## RuCl4(a) → RuCl3(a) + Cl(a) on Al-terminated RuAl(100) predosed to a coverage of 22.3 Ru atoms/nm², A = 1.07 nm²
rev-vdW-DF2 results
remark: the layer has a lower arrangement that the search missed; the program warned about an electronic state; the layer rearranges into a lower form than its reference; the layer is metastable
Ru-Cl distance in the transition state (breaking bond): 2.92 Å
magnitude of the transition state's imaginary frequency (rigid slab): 83 cm-1
net Bader charge on the adsorbate in the transition state: -1.33 e
zero-point correction to the forward barrier: -0.02 eV